r2SCAN molecular dynamics gives the recoil ejection of Si from the surface of β-Si3N4(10-10) surface, modified from bare by replacing 2 N with 3 O (3.0 nm⁻²) (θ = 0° kick along the outward normal to Si, 22.08 eV, anchored by 1 Si-N and 3 Si-O bonds, 1.04 Å below the highest atom, 1.32 nm² cell, 0 K, single trajectory) a peak restoring force on Si of 10.42 eV/Å, a height gained by the silicon atom at the force maximum of 0.63 angstrom, a polar angle of the outgoing velocity as the Si comes free of 25 °, a tangential kinetic energy of the silicon atom as it breaks free of the surface of 0.33 eV, a slab kinetic energy at the moment of Si escape of 3.92 eV and a maximum substrate atom displacement at the moment of Si escape of 2.15 angstrom.